Computed values

Formula & Symmetry & Method & Remark & Mixing energy relative to Sn3SiO8 and Hf3SiO8 in the R-3 structure [meV per atom] \\
\hline
Hf2SnSiO8 & P-1, no. 2 & MACE-MPA-0 (machine-learned potential) & doubtful: the cell and its end members may not have kept one structure & 6.389 \\